First-principles data

Crystal	Symmetry	Case	Theory	⟨d_NN⟩ [Å]	z_max − z_min of the slab's atomic positions [Å]	min. internuclear distance [Å]
tetragonal Ti2Pd2GaSb	I-42d	(110)-oriented surface, d_slab = 4.3 Å	DFT (PBEsol)	2.496	2.623	2.408
Ca2Au3Al4Si2	Cmmm	(110) surface, 4.1 Å film	DFT (r2SCAN)	2.533	3.038	2.291
trigonal SrRuAlO6	P312	(11-20)-oriented surface, d_slab = 5.0 Å	DFT (PBEsol)	1.853	6.384	1.663
YSi2	P6/mmm	(10-11) surface, 10.4 Å film	DFT (r2SCAN)	2.546	8.858	2.336
Ga2Ti2O7	P21/c	(010) surface, 4.9 Å film	hybrid DFT (HSE06)	1.835	3.851	1.778
rhombohedral Au3Cu	R-3m	(11-20)-oriented surface, d_slab = 7.1 Å	DFT (r2SCAN)	2.647	5.669	2.530
tetragonal TiMoSn	I4/mmm	(110)-oriented surface, d_slab = 8.9 Å	DFT (r2SCAN)	2.714	7.090	2.564
hexagonal YScPd	P-62m	(10-10)-oriented surface, d_slab = 12.2 Å	DFT (r2SCAN)	2.727	10.97	2.527
tetragonal FeCo5Ni2	I4/mmm	(100)-oriented surface, d_slab = 5.2 Å	DFT (r2SCAN)	2.431	3.476	2.412
V2RhPt3	Pmm2	(110) surface, 8.7 Å film	DFT (r2SCAN)	2.540	6.569	2.454
rhombohedral Pt6Zn8Al	R-3	(0001)-oriented surface, d_slab = 10.3 Å	DFT (r2SCAN)	2.540	8.711	2.506
rhombohedral NiAgCu4Al2	R3m	(11-20)-oriented surface, d_slab = 6.2 Å	DFT (r2SCAN)	2.472	4.647	2.418
rhombohedral SrPtAl2	R-3m	(11-20)-oriented surface, d_slab = 4.3 Å	DFT (PBEsol)	2.626	3.137	2.444
monoclinic zirconium tetrafluoride (ZrF4)	P2_1/c	(001)-oriented surface, d_slab = 7.7 Å	hybrid DFT (HSE06)	1.991	8.294	1.871
La8Al2Ge	C2/m	(100) surface, 8.8 Å film	DFT (r2SCAN)	3.126	7.596	3.077
hexagonal Hf3Cu4Si2	P-62m	(10-10)-oriented surface, d_slab = 10.8 Å	DFT (r2SCAN)	2.481	9.517	2.394
monoclinic Sc8PdCu2	C2/m	(110)-oriented surface, d_slab = 4.5 Å	DFT (r2SCAN)	2.598	3.435	2.494
orthorhombic ScTiN	Pnma	(100)-oriented surface, d_slab = 10.6 Å	DFT (r2SCAN)	2.105	9.963	2.005
TiCu4	I4/m	(100) surface, 5.8 Å film	DFT (r2SCAN)	2.461	4.838	2.400
Mg5HfAg4	P4/mmm	(110) surface, 6.7 Å film	DFT (r2SCAN)	2.799	4.867	2.740
trigonal SrAg2Te2	P-3m1	(10-11)-oriented surface, d_slab = 3.5 Å	hybrid DFT (HSE06)	2.857	0.680	2.760
hexagonal MgCuP	P-62m	(10-10)-oriented surface, d_slab = 21.7 Å	DFT (r2SCAN)	2.451	20.65	2.332
monoclinic BaPd2SnSb	P2_1/m	(010)-oriented surface, d_slab = 7.0 Å	DFT (r2SCAN)	2.816	4.962	2.586
tetragonal IrNi5Zn4	P4/mmm	(101)-oriented surface, d_slab = 7.8 Å	DFT (r2SCAN)	2.410	7.343	2.259
MgIrP	Pnma	(100) surface, 12.7 Å film	DFT (r2SCAN)	2.426	13.40	2.221
tetragonal BaPdGe3	I4mm	(100)-oriented surface, d_slab = 9.1 Å	DFT (r2SCAN)	2.704	7.083	2.437
C16 Al2Cu	-	(101)-oriented surface, d_slab = 9.4 Å	DFT (r2SCAN)	2.479	8.075	2.420
orthorhombic Nb5Fe	Cmmm	(100)-oriented surface, d_slab = 6.8 Å	DFT (PBEsol)	2.680	4.665	2.515
MoPt3Cu2	P4/mmm	(101) surface, 8.0 Å film	DFT (r2SCAN)	2.559	7.116	2.379
Co2Ni2GeSi3	Fmm2	(110) surface, 4.4 Å film	DFT (PBEsol)	2.303	2.773	2.237
tetragonal Sc2PdCu	P4/mmm	(110)-oriented surface, d_slab = 9.2 Å	DFT (r2SCAN)	2.668	7.024	2.632
orthorhombic PdNi2P	Cmcm	(001)-oriented surface, d_slab = 13.0 Å	DFT (r2SCAN)	2.249	11.89	2.146